## tetragonal Co2 La4 Ni1 (#122)
r2SCAN results
principal component of the electric field gradient at the lanthanum site: -6.14 ×10²¹ V/m²
lanthanum electric field gradient (EFG) asymmetry parameter: 0.84
abs(CQ) for La: 30.6 MHz
highest-frequency La NQR line: 6.06 MHz
principal component of the electric field gradient at the cobalt site: -8.02 ×10²¹ V/m²
cobalt electric field gradient (EFG) asymmetry parameter: 0.42